LDA predicts that a sheet of GePH6F (remark: doubtful) has an ionization energy of 7.21 eV.

HSE06@PBE gives Mg2SnGeO6 in R3 a calculated smallest direct gap of 3.933 eV.

PBE0@PBE predicts that CdHgZnS3 in P3m1 has a calculated band gap of 2.23 eV.

PBE gives Cs2MnNiI6 in P-3m1, No. 164 (uniaxial strain ε = -2.4% along [1-100]) a lattice constant a of 8.153 Å, a lattice constant c of 6.894 Å, a density of 4.696 g/cm³, a mean distance to the nearest neighbour of 3.053 Å, a shortest distance from Mn to its first shell of neighbours of 2.869 Å and a longest distance from Mn to its first shell of neighbours of 2.885 Å.

GFN1-xTB (tight binding) gives SnSi5C6 in P31m, No. 157 a bulk modulus of 193 GPa.

MACE-MPA-0 (machine-learned potential) gives ordered Ta0.5Nb0.5Ir in P4/mmm, No. 123 (under biaxial strain of -1.6% in the (001) plane) an energy relative to the unstrained cell of 12.50 meV/atom and a mean in-plane stress, positive in tension of -7.739 GPa.

PBEsol gives HfNbVIrO8 in Pmmm, No. 47 a density of states within about 0.4 eV of the Fermi level of 0.451 states/eV per atom, a spin polarisation near the Fermi level of 48.53 % and a largest spin moment on one atom of 0.991 μB.

PBEsol predicts that NaSb in P21/c (-2.4% biaxial strain in the (100) plane, other dimensions held) has a hole mass (harmonic mean over directions) of 0.798 m_e, an energy relative to the unstrained cell of 6.065 meV/atom and a mean in-plane stress, positive in tension of -1.480 GPa.

PBE predicts that Pb2ZrSnO6 in P4/mmm (at 9 GPa) (remark: doubtful) has a hole mass (harmonic mean over directions) of 0.493 m_e.

SevenNet-l3i5 (machine-learned potential) predicts that rock-salt zinc oxide (-3% equibiaxial strain in (110), other strain components zero) has an energy relative to the unstrained cell of 24.03 meV/atom and a mean in-plane stress, positive in tension of -13.43 GPa.

r²SCAN gives ordered ThPSe0.5S0.5 in P21/m, No. 11 (pressurized to 3 GPa) a lattice constant a of 8.041 Å, a lattice constant b of 3.991 Å, a lattice constant c of 8.207 Å, a density of 8.033 g/cm³ and a mean distance to the nearest neighbour of 2.839 Å.

LDA gives ordered Ta0.25Nb0.75P in C2, No. 5 (remark: doubtful: it includes the strain energy of another functional's geometry) a formation energy of -1.11 eV per atom.

LDA gives Sc2Bi2Te3 in R-3m, No. 166 a formation energy of -0.27 eV per atom.

PET-MAD-S 1.6 (machine-learned potential) predicts that GeSi2 in P-3m1, No. 164 has a lowest optical phonon at the zone centre (negative if imaginary) of 76.06 cm⁻¹.

PBE gives cubic SrHfO3 in Pm-3m (-1.6% uniaxial strain along [110]) a volume of 14.1 Å³ per atom.

PBE+U gives Gd6Ir7Al16 in Fm-3m, No. 225 a lattice constant a of 12.69 Å.